We ran r2SCAN+rVV10//rev-vdW-DF2 on the reaction Ti(NH2)I4* → TiI4* + NH2* on N/Ti-terminated TiN(100) (remark: the same calculation in rev-vdW-DF2 missed its lab check; the top lies below the separated reactants or products) and found that its barrier height from the adsorbed reactant to the transition state is 1.09 eV.
We ran r2SCAN+rVV10 on Ru_4 on single-layer MoSe2 (lowest form found, unreacted with the surface) (remark: this method missed its lab check; rests on an intact structure that is metastable against reacting with the surface) and found that its energy required to break up into separate 2- and 2-atom clusters on the surface is 3.55 eV.
We ran r2SCAN with semicore states on an In atom (bonded to 6 O at 2.04 to 2.43 Å) in low-density amorphous InGaZnO4 (5.24 g/cm³) (defect-free, quenched sample 7) (remark: such values missed their lab check, which had only other elements; a learned potential made the glass; the sign means little, as η is near 1) and found that its ¹¹⁵In C_Q is 206 MHz.
We ran DD-RSH-CAM on substitutional Ce in Si (remark: not converged with the cell's size; less sure for a partly filled d or f shell; a charge may not be stable; not checked against measurements) and found that its transition level ε(0/+) measured from the VBM is 0.58 eV, its transition level ε(0/+) measured down from the CBM is 0.51 eV, its transition level ε(−/0) measured from the VBM is 0.70 eV and its transition level ε(−/0) measured down from the CBM is 0.39 eV.
We ran r2SCAN on HSE06 geometries on a missing B atom in BN in F-43m (charge 0, spin 3/2, about Td symmetry) (remark: such values missed their lab check; not corrected for spin contamination; values under 150 MHz may be the supercell's) and found that its spin-spin contribution to the zero-field splitting D is -1 MHz and its spin-spin ZFS parameter abs(E_SS) is 0.00 MHz.
We ran ωB97M-V/SMD//B3LYP-D4 on the HF2⁻-induced Si-Si cleavage in water of the SiH2-SiH2 linkage in the cyclic a-Si model cluster SiH2(SiH2)3 (3 further explicit waters, etchant at 1 mol/L, associative path) (remark: this method missed its lab check; no saddle was found, so a constrained structure stands in for it) and found that its Gibbs free energy of the third transition state (Si–F bond formation with 2 H transfers) relative to the separated reactants at 25 °C is 38.4 kJ/mol.
We ran HSE06 on r2SCAN geometries on interstitial Mo in borosilicate glass at 4 B : 15 Si (charge 0, mean over cells) (remark: not checked against measurements; the glass is a bond-switching model) and found that its barrier to diffuse 10 Å from its lowest-energy site is 1.84 eV.
When wurtzite AlN with Ca on 4.17% of the cation sites and Sn on 4.17% of the cation sites (stress-free, one quasi-random Al44Ca2Sn2N48 cell) is calculated with DFT-LDA (remark: the same calculation in r2SCAN+rVV10 missed its lab check), the thickness-extensional coupling factor squared, k_t² is 8.6 %.
When an I atom (bonded to 3 Ir of the surface) of reacted SiH2I2 (split into HISi (on Ir and O), OH (with O from the slab, with no bond to the surface) and I (on Ir)) on Ir(111) with one fcc-bound O atom per four top-layer Ir atoms (2×2 periodicity) (coverage 0.98 per nm²) is calculated with PBEsol ΔSCF on r2SCAN+rVV10 geometries (remark: not checked against measurements; other products may be lower), the ΔBE(I 3d5/2) vs. I bonded to Si in SiH2I2(g) (adsorbate-free surface work function Φ added) is -1.43 eV.
We ran LAK on r2SCAN geometries on an O atom (bonded to 2 In and 2 Zn; 3.74 Å from the defect) at an O vacancy holding two H (charge +2; as one H on metal and a hydroxyl; the missing O was bonded to 2 In and 2 Ga; nearest metals Ga at 1.8 Å, Ga at 2.2 Å, In at 2.4 Å, In at 2.5 Å and Zn at 3.5 Å) in amorphous In-Ga-Zn oxide (In:Ga:Zn = 4:2:3) (remark: such values missed their lab check; a learned potential made the glass) and found that its ¹⁷O quadrupolar coupling constant C_Q is 2.92 MHz.
When B diffusing interstitially in RhAl in Pm-3m (under 1 bar each of B2H6 and H2, as if the solution stayed dilute and no compound formed) is calculated with PBEsol + harmonic transition-state theory on rescaled r2SCAN geometries and vibrations (remark: not checked against measurements), the log₁₀[Φ/(atoms m⁻¹ s⁻¹)] at 100 °C is -30.6, the log₁₀[Φ/(atoms m⁻¹ s⁻¹)] at 400 °C is -4.6 and the log₁₀[Φ/(atoms m⁻¹ s⁻¹)] at 800 °C is 7.5.
When α-PbO2-type TiO2 with 1 Mg for Ti and 1 W for Ti in 8 formula units (lowest arrangement found, stress-free) is calculated with DFT (PBEsol) (remark: the same calculation in r2SCAN+rVV10 missed its lab check; these methods wrongly put other TiO2 phases below rutile; the α-PbO2-type cell's phonons weren't tested), the ΔE vs. rutile is -21.4 meV per formula unit.
We ran rev-vdW-DF2//r2SCAN+rVV10 on SiF4 adsorbed on amorphous Al2O3 with 7.2 F per nm² (coverage 0.90 per nm², reacted: split into SiF3 (on Al, F and O) and F (on Al), 1 Si-F bond opened) (remark: not checked against measurements; one small patch, and a learned potential made the glass; the surface is metastable, as it has a lower form; other products may be lower) and found that its ΔE_ads, reactive, from the gas phase (exothermic < 0) is -1.20 eV.
When the aqueous deprotonation step [TeOF(OH)4]⁻ → [TeO2F(OH)3]²⁻ + H⁺ is calculated with PBE0-D3(BJ)/SMD//B3LYP-D4 with no outer waters and a literature proton hydration energy (remark: the same calculation in ωB97M-V/SMD missed its lab check; the method's mean absolute error on like measurements is 4.1 log units), the acid dissociation constant (pKa) at 25 °C is 15.7.
We ran r2SCAN + Boltzmann transport on BaAg5 in P6/mmm (remark: this method missed its lab check) and found that its electrical resistivity due to phonon scattering at 295 K, current along a is 38.2 μΩ·cm, its c-axis phonon-limited resistivity at 295 K is 12.5 μΩ·cm and its direction-averaged phonon-limited resistivity at 295 K is 22.6 μΩ·cm.
We ran rev-vdW-DF2//r2SCAN+rVV10 on an inhibitor layer of FC6H4NH2 (bound by FC6H4NH2 → C6H5NF* + ½ H2) on bare W(110) (1.48 nm² cell) (remark: r2SCAN+rVV10 missed its lab check on layers' densities and losses) and found that its saturation coverage, until sites run out or further molecules gain over 2.0 eV less than the first is 2.7 molecules per nm².
When a free pair of neutral germanium and lanthanum atoms (lowest electronic state found, head-on collision, by centre-of-mass energy) is calculated with scalar-relativistic Hartree-Fock (remark: not checked against measurements), the r_min(E = 1000 eV) is 0.669 Å and the r_min(E = 3000 eV) is 0.4724 Å.
We ran ωB97M-V//ωB97X-D3(BJ) on the gas-phase oxidative addition Rh(C2H4)2(acac) + H2 → RhH2(C2H4)2(acac) (acac: acetylacetonate) (remark: this method missed its lab check on transition metals' reaction enthalpies) and found that its heat of reaction ΔH at 298 K is 28.3 kJ/mol, its reaction Gibbs free energy (T = 100 °C, p = 1 bar) is 69.6 kJ/mol, its reaction Gibbs free energy (T = 200 °C, p = 1 bar) is 81.1 kJ/mol, its reaction Gibbs free energy (T = 300 °C, p = 1 bar) is 92.8 kJ/mol and its reaction Gibbs free energy (T = 400 °C, p = 1 bar) is 104.6 kJ/mol.
We ran r2SCAN meta-GGA on the Cl interstitial in Pd in Fm-3m (most stable site, Cl next to 6 Pd) (remark: run without spin, though r2SCAN would give the crystal moments) and found that its Bader charge on Cl is -0.27 e and its Cl Bader volume is 11.4 Å3.
We ran PBEsol on rescaled r2SCAN geometries on a free-standing (10-10) slab, 1.27 nm thick, of TaN in P-6m2 (10 atomic layers, unlike faces with the top one Ta-terminated) (remark: this method missed its lab check on elements' work functions) and found that its WF (avg. of top and bottom faces) is 5.41 eV.
When H2O adsorbed on a full inhibitor layer of (dimethylamino)trimethylsilane (bound by SiMe3(NMe2) + H* → SiC3H9* + C2H7N; 3.4 per nm²) on amorphous TiO2 surface bearing 4.1 OH groups per nm² (1.46 nm² cell, gas at 10 Pa) is calculated with transition-state theory on optB88-vdW//r2SCAN+rVV10 (remark: r2SCAN+rVV10 missed its lab check on layers' densities and losses; one patch of a glass that a learned potential made), the log10 θ_eq of the intact molecule at 250 °C, neglecting reactions is -7.1.
We ran ωB97M-V//r2SCAN+rVV10 on EtOH adsorbed on chlorinated monoclinic HfO2(-111), with 2.3 terminal Cl and 6.9 bridging Cl per nm² (coverage 0.76 per nm², intact) (remark: not checked against measurements) and found that its adsorption energy, negative when adsorption is favourable is -0.64 eV.
When the reaction Ru(tmm)(CO)3 → Ru(tmm)(CO)2* + CO* (Ru(tmm)(CO)3 = tricarbonyl(trimethylenemethane)ruthenium) at a full inhibitor layer of pivalic acid (bound by tBuCOOH → C5H9O2* + ½ H2; 3.4 per nm²), less one molecule per cell, on bare (111) face of copper (1.48 nm² cell) is calculated with r2SCAN+rVV10 (remark: not checked against measurements; the inhibitors move aside, over an unknown barrier), the reaction energy before product desorption, relative to the separated reactants is -1.28 eV.
We ran harmonic transition-state theory on optB88-vdW//rev-vdW-DF2 on the elementary step CCCCC* + * → CCCC* + C* on Ru(10-15) (remark: the same calculation in rev-vdW-DF2 missed its lab check on barriers) and found that its log10 of the rate constant of the forward reaction in s⁻¹ at 200 °C is 1.6, its log10 of the rate constant of the forward reaction in s⁻¹ at 300 °C is 3.6, its log10 of the rate constant of the forward reaction in s⁻¹ at 400 °C is 5.0 and its log10 of the reverse reaction rate per site in s⁻¹ at unit coverages and 300 °C is -1.4.